Simulation summary

Task: estimate the r2SCAN molecular dynamics result for the recoil ejection of Hf from the surface of reconstructed clean m-HfO2(001) surface (Hf recoil at polar 50° from the outward normal, random open azimuth, Hf 0.92 Å below the topmost atom with 5 bonds to surface O atoms, 1.06 nm² slab cell, 0 K) (remark: not checked against measurements; may be off, as the trajectory didn't conserve energy well; it passes close to another atom; a weaker kick sends it skimming sideways, and might free it in the end; from the kinematics of one elastic head-on hit from behind, so not a sputtering threshold).
Answer: kinematic minimum of the He ion energy for producing the threshold recoil 472 eV, kinematic minimum of the Ne ion energy for producing the threshold recoil 111 eV, kinematic minimum of the Ar ion energy for producing the threshold recoil 67.7 eV, kinematic minimum of the Kr ion energy for producing the threshold recoil 46.5 eV, kinematic minimum of the Xe ion energy for producing the threshold recoil 41.4 eV and incident e⁻ energy at the onset of ejection by direct momentum transfer 1390 keV

Task: estimate the LAK on r2SCAN geometries result for orthorhombic Pmc2₁ MgZnO2 with Ga at 2.6×10²¹ cm⁻³ on 12.5% of Zn sites (periodically doped ordered alloy, neutral impurities, r2SCAN cell parameters from before doping, excluding SOC) (remark: the same calculation in HSE06 missed its lab check).
Answer: EF − EV 4.316 eV, absorption-edge blueshift 1.487 eV, optical effective mass of the conduction electrons 0.599 m0 and unscreened plasma frequency 2.47 eV

Q: What does r2SCAN+rVV10 give for the reaction Si-N + HCl → Si-Cl + H-N of one molecule with one Si-N bond in amorphous phase of Si2N2O (single representative site, d(Si–N) = 1.76 Å, attacked Si coordination: 1 O + 3 N, leaving N coordination: 3 Si, ∠Si–N–Si = 134° and 139° to the breaking bond) (remark: this method missed its lab check on reaction energies; a learned potential made the glass)?
A: The reaction free energy ΔG (T = 25 °C, p = 1 bar for each gas) is 1.98 eV, the reaction free energy ΔG (T = 400 °C, p = 1 bar for each gas) is 2.60 eV and the reaction free energy ΔG (T = 900 °C, p = 1 bar for each gas) is 3.39 eV.

Q: What does r2SCAN+rVV10 give for In at the Cu(111)/h-BN interface (coherent, 2 BN layers) (1 solute per 0.66 nm², 1:1 surface unit cell match, twist angle 0°, BN strain 0.7% and 0.7%) (remark: not checked against measurements; an idealized interface, with no sites tried inside the BN)?
A: The segregation energy at the most stable site, relative to a substitutional site in bulk Cu (negative = favorable segregation) is -0.89 eV.

Q: What does RPBE//rev-vdW-DF2 give for the reaction SiHCl3* → SiCl3* + H* on Si-terminated CoSi2(111) precovered with 1.8 PF3 per nm² (1.12 nm² cell) (remark: DFT didn't follow the whole path; the reactant is unbound in this method, so this means little)?
A: The transition-state energy relative to the adsorbed reactant is 0.82 eV.

Q: What does G0W0@ωB97X-D3(BJ)//ωB97X-D3(BJ) give for gaseous FeCl(CO)4 (name: tetracarbonylchloroiron) (remark: not checked against measurements)?
A: The ionisation energy of occupied level 1, counted from the highest, degenerate levels grouped is 8.4 eV, the ionisation energy of occupied level 2, counted from the highest, degenerate levels grouped is 8.9 eV, the ionisation energy of occupied level 3, counted from the highest, degenerate levels grouped is 9.3 eV, the ionisation energy of occupied level 4, counted from the highest, degenerate levels grouped is 9.3 eV, the ionisation energy of occupied level 5, counted from the highest, degenerate levels grouped is 9.4 eV and the ionisation energy of occupied level 6, counted from the highest, degenerate levels grouped is 9.7 eV.

Task: estimate the RPBE//r2SCAN+rVV10 result for the reaction O-H* + Zn(iPr)2 → O-Zn(iPr)* + C3H8 (first ligand exchange) on hydroxylated wurtzite ZnO(0001) (5.6 bridging OH nm⁻²) (surface supercell of 1.08 nm²) (remark: r2SCAN+rVV10 missed its lab check on barriers; a barrierless path may exist; a lower path may exist; the polar slab has an unscreened field).
Answer: transition-state energy relative to the adsorbed state 0.48 eV, transition-state energy relative to the separated reactants 1.02 eV, backward barrier from the adsorbed products 1.57 eV and energetic span δE, max(Ej − Ei) with state j after state i, desorption included 1.02 eV

Task: estimate the r2SCAN+rVV10 result for an isolated W adatom on Ag(111) under 1.5% biaxial tensile strain (remark: not checked against measurements).
Answer: Ea for hopping along the fast-diffusion direction 0.036 eV